gaseous VF5, name: vanadium pentafluoride by ωB97M-V//ωB97X-D3(BJ) (remark: not checked against measurements; unsure, as CCSD(T) disagrees) -> anion vertical detachment energy 5.04 eV
gaseous Si(tBu)F3, name: (tert-butyl)trifluorosilane by CCSD(T)//ωB97X-D3(BJ) (remark: not checked against measurements; the ion is at best metastable) -> anion vertical detachment energy 1.57 eV